When Au$_8$Ag$_3$Al$_2$ [Cmmm] is calculated with r²SCAN, the lattice constant a is 7.501 Å, the lattice constant b is 15.19 Å, the lattice constant c is 4.212 Å, the density is 13.52 g/cm³, the mean distance to the nearest neighbour is 2.653 Å and the shortest distance between two atoms is 2.577 Å.

We ran GGA-PBEsol on the (110) surface of AuAgCu2 [Pmmm] (8.8 Å film) and found that its surface energy is 1.27 J/m2.